compound  space group  case  functional  remark  result  experiment
Ca2Y3Te4F2  P-3m1  -  r²SCAN+rVV10, for the best-conducting or the mean polarisation  -  first plasmon energy Ep (best-conducting or mean polarisation) 1.90 eV  -
YCrB4  Pbam  (0 1 0) face  r²SCAN+rVV10  -  vacuum work function 4.3 eV  -
HgCd3In2As2S4  Pmn2_1  (0 1 0) face  r2SCAN  -  surface energy per unit area 0.3 J/m2  -
Ba3Al6Si2O16  C2  (0 1 0) face  r2SCAN  may be polar  surface energy per unit area 1.3 J/m2  -
Tl2ZnSiTe4  I-42m  -  r²SCAN+rVV10  -  formation energy from the elements -0.3 eV/atom  -
Hf2S (dihafnium sulfide)  P6_3/mmc  -  r2SCAN  -  volume 19 A^3/atom  -
orpiment (arsenic(III) sulfide)  -  temperature: 300  r²SCAN+rVV10  -  κL along c at room temperature (r2SCAN-BTE) 5.72 W/mK  As2S3 (amorphous): thermal conductivity 0.17 W/(m K) (300 K)
NbCoPb  F-43m  -  r2SCAN  -  magnetic moment per atom 0.0 μB/atom  -
Gd2Mn2Ni5Cu3  Cmc2_1  (0 1 0) face  r2SCAN  -  vacuum work function 3.9 eV  -
RhSiSe  Pbca  -  r²SCAN+rVV10  -  shear modulus of elasticity 82 GPa; tensile modulus 206 GPa  -
CaSm2Ni2  R-3m  -  r2SCAN  -  maximum phonon frequency ω_max at the Gamma point (no NAC) 287 cm-1; min. optical phonon freq. 52 cm-1; frequency ω for in-phase motion of calcium and its periodic copies 75 cm-1  -
Rb2CdZn2GeTe6  C2/c  -  r2SCAN  -  shear modulus of elasticity 9 GPa; tensile modulus 23 GPa  -
K6Ta3Nb3O12(BO3)4  P-62m  (10-10) face  r2SCAN  -  ionization potential (IP) 5.7 eV  -
Sc3Al8Ge  C2/m  -  r2SCAN  -  volume 17 A^3/atom  -
La3CuN3  P4/mmm  (0 0 1) face  r2SCAN  -  surface energy per unit area 1.0 J/m2  -
GeSb2PTeI3  R3m  (11-20) face  r²SCAN+rVV10  -  surface energy per unit area 0.3 J/m2  -